Computed values

## Ni at the Σ5 (310)[001] symmetric tilt grain boundary in fcc Cu, substituting for Cu, 1.24 solute atoms per nm²
DFT-r2SCAN results
remark: the solute's site lies off the boundary plane
nearest-neighbor Ni-Cu distance (shortest): 2.42 angstrom
q_Bader(Ni solute): -0.08 e
extra boundary-normal displacement of the grains compared with the clean boundary (positive = expansion): -0.01 angstrom